r²SCAN run on Ag2S3SeSnSr in P1, V_Ag (q = 0) (site 1 of 2), 32 atoms per supercell finished: avg. 1NN radial relaxation around the defect (+ outward, − inward) = 0.078 Å, greatest distance moved by any host atom = 0.240 Å
GGA-PBEsol run on HfN2NbZr in R3m finished: bulk elastic modulus = 239 GPa
HSE run on alpha-cristobalite beryllium fluoride(001) slab, t_film = 8.3 Å finished: ionisation energy = 11.0 eV
MACE-MPA-0 (machine-learned potential) run on In4Pd in P4/nbm finished: cell volume per atom = 24 Å³ per atom
HSE run on Au4Pd3Y(100) slab in Immm, t_film = 7.9 Å finished: calculated bandgap = 0.0 eV
HSE run on CrVO4-type aluminum orthophosphate, As_P, 1 of 8 replaced finished: substitution energy E_sub = 4.2 eV
PBEsol+DMFT run on SrCuRhSb2 in P4/nmm, (100) surface, 9.1 Å film finished: largest persistent d-electron local moment in the paramagnet = 0.066 μ_B, largest unscreened (instantaneous) d-shell local moment = 1.150 μ_B, m*/m_band = 1.056
r²SCAN run on BeSeTe3Zn3(010) slab in Cm, t_film = 4.1 Å finished: ionisation energy = 6.0 eV